Calculated properties

According to r2SCAN molecular dynamics, the recoil ejection of F from the surface of fluorinated α-Al2O3(0001), with 15.3 bridging F per nm², then modified (O replaced by 2 F: 0.7 per nm²) (kick along the outward normal to the F atom, which has 1 F-Al bond to the surface and is outermost, 1.37 nm² cell at 0 K, one trajectory after a recoil of 8.38 eV) has a pull-back force on F at 6.11 fs of 4.82 eV/Å, a pull-back force on F at 13.46 fs of 3.89 eV/Å, a pull-back force on F at 21.12 fs of 2.59 eV/Å, a pull-back force on F at 32.84 fs of 1.43 eV/Å, a pull-back force on F at 47.78 fs of 0.81 eV/Å and a pull-back force on F at 65.56 fs of 0.43 eV/Å.